Calculated properties

monoclinic zirconium oxide, at 5 GPa by r²SCAN => d_max from O to its first coordination shell 2.225 angstrom, ΔV/V0 -3.220 %